Q: What does transition-state theory on rev-vdW-DF2//r2SCAN+rVV10 give for the reaction [C4H9S]* + HfCp(OMe)3 → OMe* + [C4H9S]Hf(C5H5)(OMe)2 (HfCp(OMe)3 = (cyclopentadienyl)trimethoxohafnium) at a full inhibitor layer of butanethiol (bound by BuSH → C4H9S* + ½ H2; 6.1 per nm²) on Cu(111) (clean surface) (1.48 nm² slab cell, gas phase at 10 Pa) (remark: not checked against measurements; a surface atom is drawn up, over an unknown barrier; an inhibitor lifts off the surface, over an unknown barrier; from a constrained structure, not a true saddle; the final products' energy is unknown; with estimated vibrations)?
A: The log10 of the net rate per site in s⁻¹, ignoring competing reactions (150 °C) is -44.7, the log10 of the net rate per site in s⁻¹, ignoring competing reactions (250 °C) is -36.9 and the log10 of the net rate per site in s⁻¹, ignoring competing reactions (350 °C) is -31.6.